ordered PbS₀.₇₅Se₀.₂₅ in No. 2, As atom occupying a Se lattice site (As_Se), 1-in-4 replacement; r²SCAN (remark: doubtful); net spin moment of the cell: 0.166 μB; largest spin moment on one atom: 0.027 μB
CsRbK2Cl4 in P2/m, neutral Cl vacancy (next to 1 Cs, 3 K and 2 Rb), 32-atom cell, from the pure elements; r²SCAN; formation energy: 4.8 eV
CLaSc in No. 59, Ba atom occupying a La lattice site (Ba_La), 1-in-12 replacement; AM05 (remark: doubtful: it includes the strain energy of another functional's geometry); substitution energy: 0.6 eV
AuBiSn in No. 216; GGA-PBEsol; formation energy: -0.1 eV per atom
Ca2PdCuAl4 in Amm2, (010) surface, 10.4 Å film; HSE; theoretical band gap: 0.0 eV
AsSb₃Sc₆Se₂ in No. 12; PET-OMat-S (machine-learned potential) (remark: without LO-TO splitting); highest zone-center phonon frequency: 230 cm⁻¹
Mn₃Sn₂, thin (101̄1)-oriented layer, around 9 angstroms thick, outermost tin swapped out for gallium; GGA-PBEsol (remark: doubtful); net magnetic moment: 0.4 μB per atom
iron monoaluminide in No. 74, (001)-oriented surface, 16.3 Å thick film; GGA-PBEsol; net magnetic moment: 0.9 μB per atom
AuBa₂N in No. 160; r²SCAN+D4; hole mass (harmonic mean over directions): 1.113 m_e
Pb2SeTe in P4/nmm, (110) surface, 9.4 Å film; r²SCAN; electron affinity: 3.6 eV
geikielite (MgTiO3) in R-3, Mo substituting for Ti, 1 in 8; LC-ωPBE (remark: doubtful: the run may have ended in a false, metastable or unconverged electronic or spin state); theoretical widest gap near the Fermi level: 2.513 eV; theoretical gap between filled and empty levels: 0.000 eV [expt.: undoped MgTiO3 (geikielite, R-3): band gap = 3.7 eV]
rhombohedral BiFeO3 in R3c, Li substituting for Bi, 1 in 8; optB88-vdW (remark: doubtful: it includes the strain energy of another functional's geometry); substitution energy: -0.6 eV
MnRh₂Sc in No. 225; r²SCAN; lattice constant a: 6.245 Å
AgAu₄ in No. 87, Zn atom occupying an Ag lattice site (Zn_Ag), Zn doping level: 16.7%; r²SCAN; density of states within about 0.4 eV of the Fermi level: 0.261 states/eV per atom
Mn3FeNi2 in P4/mmm; PET-OMat-S (machine-learned potential) (remark: without LO-TO splitting); highest zone-center phonon frequency: 265 cm⁻¹
F₄O₂Rb₂Te in No. 87, Cs atom occupying a Rb lattice site (Cs_Rb), 1-in-8 replacement; HSE; theoretical widest gap near the Fermi level: 5.392 eV; theoretical gap between filled and empty levels: 5.392 eV
NiV in No. 62, Co atom occupying a Ni lattice site (Co_Ni) (11-fold site), 1-in-16 replacement; r²SCAN; lattice constant a: 9.552 Å; lattice constant b: 3.936 Å; lattice constant c: 4.995 Å; mean distance from the doped site to its 11 nearest neighbours: 2.509 Å; change in volume per atom: -0.138 %
digallium pentatelluride in No. 87, W atom occupying a Te lattice site (W_Te) (4-fold site), 1-in-20 replacement; HSE; substitution energy: 2.6 eV
LaSiZn in No. 63; r²SCAN+SOC; density of states within about 0.4 eV of the Fermi level: 0.560 states/eV per atom
ordered Zr₀.₅Ti₀.₅N in No. 164, (101̄0)-oriented surface, 9.0 Å thick film; HSE (remark: doubtful: it includes the strain energy of another functional's geometry); surface energy: 2.5 J/m²
BaHf₄S₈ in No. 166, O atom occupying a S lattice site (O_S) (site 2 of 2), 1-in-16 replacement; r²SCAN; lattice constant a: 7.152 Å; lattice constant c: 22.38 Å; mean distance from the doped site to its 3 nearest neighbours: 2.176 Å; change in volume per atom: -4.382 %
Cd₆CuInO₈ in No. 111, neutral O vacancy (V_O) (next to 3 Cd and 1 Cu), 32-atom simulation cell; HSEsol; net spin moment of the cell: 0.928 μB; largest spin moment on one atom: 0.733 μB
Br₆SeTl₂ in No. 87, (101)-oriented surface, 5.9 Å thick film; HSE; theoretical smallest direct gap: 3.063 eV
BaPd2PSb in I4/mmm, neutral Ba vacancy, 30-atom cell, from the pure elements; PET-OMat-S (machine-learned potential); formation energy: 3.7 eV
Al₂Au₇Mg in No. 139, (110)-oriented surface, 8.5 Å thick film; r²SCAN+SOC; work function: 4.7 eV
CaRh2Si2 in I4/mmm, Ge substituting for Si, 1 in 10; MS-B86bl; density of states within about 0.4 eV of the Fermi level: 0.326 states/eV per atom
Mg6S5Se in C2/m; HISS; theoretical widest gap near the Fermi level: 4.154 eV; theoretical gap between filled and empty levels: 4.154 eV
α-VIr in Cmmm, (100) surface, 5.8 Å film; GGA-PBEsol; density of states within about 0.2 eV of the Fermi level: 1.283 states/eV per atom
NiAs-type palladium monotelluride, (101̄0)-oriented surface, 10.8 Å thick film; GGA-PBEsol; work function: 4.8 eV
lead tetroxide in No. 55; GGA-PBEsol; onset of strong absorption (10 per μm): 2.203 eV; reflectance at 589 nm: 27.50 %; refractive index at 589 nm: 3.156; extinction coefficient at 589 nm: 0.375; refractive index at 193 nm: 1.865; extinction coefficient at 193 nm: 1.759 [expt.: Pb3O4 (phase not stated): refractive index = 2.42 (powder, at 589 nm, pigment)]
CoIrTi₄ in No. 123; GGA-PBEsol; lowest optical phonon at the zone centre (negative if imaginary): 112.0 cm⁻¹
Hf₂N₃V in No. 164; LAK (remark: doubtful); density of states within about 0.4 eV of the Fermi level: 0.514 states/eV per atom